{"formula": "triclinic AlIn2GaS2Se4", "sg": "P1", "xc": "r2SCAN", "mass per unit volume [g/cm³]": 4.415, "average nearest-neighbour interatomic distance [Å]": 2.336, "lattice parameter along the a axis [Å]": 6.858, "length of lattice vector b [Å]": 6.862, "c lattice constant [Å]": 6.896, "average bond length from Ga to its 4 closest atoms [Å]": 2.391}
{"formula": "TiAu3In2", "sg": "P4/mmm", "xc": "PBEsol", "mass per unit volume [g/cm³]": 12.99, "average nearest-neighbour interatomic distance [Å]": 2.866, "lattice parameter along the a axis [Å]": 3.183, "c lattice constant [Å]": 10.96, "average distance from the Au site to its first coordination shell [Å]": 3.010}
{"formula": "monoclinic Ir2Cu2Rh", "sg": "C2/m", "xc": "r2SCAN", "mass per unit volume [g/cm³]": 15.41, "average nearest-neighbour interatomic distance [Å]": 2.613, "lattice parameter along the a axis [Å]": 4.647, "length of lattice vector b [Å]": 2.683, "c lattice constant [Å]": 10.73, "lattice angle β of the conventional cell [°]": 98.31}
{"formula": "tetragonal CaAuZn2Pb", "sg": "I4mm", "xc": "r2SCAN", "mass per unit volume [g/cm³]": 8.606, "average nearest-neighbour interatomic distance [Å]": 2.764, "lattice parameter along the a axis [Å]": 4.162, "c lattice constant [Å]": 12.81, "mean Pb-site bond distance (CN = 5) [Å]": 2.855}
{"formula": "monoclinic ZnGe4O9", "sg": "C2", "xc": "r2SCAN", "mass per unit volume [g/cm³]": 5.165, "average nearest-neighbour interatomic distance [Å]": 1.788, "lattice parameter along the a axis [Å]": 7.087, "length of lattice vector b [Å]": 10.40, "c lattice constant [Å]": 4.843, "lattice angle β of the conventional cell [°]": 115.8}
{"formula": "orthorhombic Mg4BiSbAs2O12", "sg": "Amm2", "xc": "r2SCAN", "mass per unit volume [g/cm³]": 4.917, "average nearest-neighbour interatomic distance [Å]": 1.857, "lattice parameter along the a axis [Å]": 5.364, "length of lattice vector b [Å]": 7.881, "c lattice constant [Å]": 12.30, "average bond length from Bi to its 4 closest atoms [Å]": 2.227}
{"formula": "Zn3SeTe2", "sg": "Imm2", "xc": "r2SCAN", "mass per unit volume [g/cm³]": 5.533, "average nearest-neighbour interatomic distance [Å]": 2.524, "lattice parameter along the a axis [Å]": 4.226, "length of lattice vector b [Å]": 12.66, "c lattice constant [Å]": 5.950, "mean Zn-site bond distance (CN = 4) [Å]": 2.585}
{"formula": "trigonal SnMn2S6", "sg": "P-3m1", "xc": "r2SCAN+rVV10", "mass per unit volume [g/cm³]": 3.894, "average nearest-neighbour interatomic distance [Å]": 2.423, "lattice parameter along the a axis [Å]": 3.486, "c lattice constant [Å]": 17.05, "mean Sn-site bond distance (CN = 6) [Å]": 2.526}
{"formula": "triclinic Sr3CaN4H2", "sg": "P1", "xc": "r2SCAN", "mass per unit volume [g/cm³]": 3.499, "average nearest-neighbour interatomic distance [Å]": 1.963, "lattice parameter along the a axis [Å]": 4.203, "length of lattice vector b [Å]": 6.478, "c lattice constant [Å]": 6.823, "average bond length from Sr to its 7 closest atoms [Å]": 2.600}
{"formula": "tetragonal Mn4HgSeTe4", "sg": "I-4", "xc": "HSE06", "remark": "not the ground state", "mass per unit volume [g/cm³]": 5.254, "average nearest-neighbour interatomic distance [Å]": 2.689, "lattice parameter along the a axis [Å]": 10.03, "c lattice constant [Å]": 6.346, "mean Mn-site bond distance (CN = 4) [Å]": 2.728}
{"formula": "orthorhombic Pt3Au6Zn2Hg", "sg": "Cmm2", "xc": "r2SCAN", "mass per unit volume [g/cm³]": 17.51, "average nearest-neighbour interatomic distance [Å]": 2.746, "lattice parameter along the a axis [Å]": 4.062, "length of lattice vector b [Å]": 12.41, "c lattice constant [Å]": 7.895, "average bond length from Zn to its 12 closest atoms [Å]": 2.812}
{"formula": "tetragonal Nb8Ir", "sg": "I4/mmm", "xc": "r2SCAN", "mass per unit volume [g/cm³]": 9.875, "average nearest-neighbour interatomic distance [Å]": 2.808, "lattice parameter along the a axis [Å]": 9.755, "c lattice constant [Å]": 3.306, "mean Nb-site bond distance (CN = 8) [Å]": 2.836}
{"formula": "TaAlAg4", "sg": "F-43m", "xc": "r2SCAN", "mass per unit volume [g/cm³]": 9.992, "average nearest-neighbour interatomic distance [Å]": 2.808, "lattice parameter along the a axis [Å]": 7.519, "mean Ag-site bond distance (CN = 6) [Å]": 2.658}
{"formula": "orthorhombic Ba2ZnGe", "sg": "Amm2", "xc": "r2SCAN", "mass per unit volume [g/cm³]": 4.985, "average nearest-neighbour interatomic distance [Å]": 3.051, "lattice parameter along the a axis [Å]": 4.502, "length of lattice vector b [Å]": 4.854, "c lattice constant [Å]": 12.58, "mean Zn-site bond distance (CN = 2) [Å]": 2.648}
{"formula": "V3In", "sg": "Pm-3n", "xc": "r2SCAN", "mass per unit volume [g/cm³]": 7.343, "average nearest-neighbour interatomic distance [Å]": 2.546, "lattice parameter along the a axis [Å]": 4.947, "mean V-site bond distance (CN = 14) [Å]": 2.874}
{"formula": "cubic ScAgIn2", "sg": "Fm-3m", "xc": "r2SCAN", "mass per unit volume [g/cm³]": 7.501, "average nearest-neighbour interatomic distance [Å]": 3.018, "lattice parameter along the a axis [Å]": 6.970, "mean In-site bond distance (CN = 8) [Å]": 3.018}